Simulation summary

At the r²SCAN with semicore states level, an O atom (bonded to 1 In, 1 Ga and 1 Zn at 1.84 to 2.08 Å) in low-density non-crystalline InGaZnO4 (mass density 5.24 g/cm³) (defect-free, quenched sample 6) (remark: such values missed their lab check; a learned potential made the glass) shows a C_Q(¹⁷O) of 4.89 MHz.